DFT results

With DFT-HSE06, we obtain for Ni<sub>Zr</sub> in orthorhombic zirconium oxide (space group #29) (remark: a charge may not be stable; a further charge may be stable; this method missed its lab check) a lowest stable charge of -4 e.